DFT results

Calculations on a freestanding ZrO₂ membrane with (001) faces and 6 cation layers, derived from the monoclinic P21/c polymorph (2×1 cell, bare, 1 Si_Zr per 54 Å² cell, dopants in the second cation layer) with r2SCAN+rVV10 (remark: this method missed its lab check; the doped film is only metastable with the dopants in the middle) yield a dopant segregation energy referenced to the film's central layers (negative when segregation is favoured) of -0.403 eV per Si.